DFT results

monoclinic As3 S4 Sb1 Te2 in Cm, no. 8 / PET-MAD-S 1.6 (machine-learned potential) (remark: without LO-TO splitting) / highest zone-center phonon 366 cm⁻¹
MgZnC2N4 in R-3m / DD-r2SCANH / calculated smallest direct gap 5.386 eV
orthorhombic Hf1 La2 Pt4 Ti2 Zr1 in C222, no. 21 / DFT-HSE06 / elastic Debye temperature 231.1 K
monoclinic C4 Cl6 in C2/m, no. 12 / DFT (LDA) (remark: doubtful: it relaxed to a cell whose proportions differ from the given one's by over 8%) / hole mass (harmonic mean over directions) 1.587 m_e